Task: estimate the DFT-PBEsol result for NaZnCoH6 (sodium zinc cobalt hydride) in #149.
Answer: heat of formation -0.13 eV atom⁻¹